First-principles data

When Nb₄N (niobium nitride) (space group Pm3̄m, cubic) is calculated with PBEsol, the formation energy is -0.5 eV per atom. We ran rev-vdW-DF2 on Ge₆O (space group P3̄1m, trigonal) and found that its formation energy is 0.1 eV per atom.